Calculated properties

Calculations on an isolated 1.19 nm thick (111) slab of elemental silver (No. 225) (5 atomic layers, with 6.9 H atoms/nm² adsorbed in an ordered layer on the top face, 300 K, current along [1-21]) with PBEsol on rescaled r²SCAN geometries (remark: not checked against measurements) yield a ballistic Landauer conductance per unit width at μ − E_F = -0.2 eV of 11.1 G₀/nm, a ballistic Landauer conductance per unit width at μ − E_F = -0.1 eV of 9.79 G₀/nm, a ballistic Landauer conductance per unit width at μ − E_F = +0.1 eV of 9.63 G₀/nm and a ballistic Landauer conductance per unit width at μ − E_F = +0.2 eV of 10.3 G₀/nm.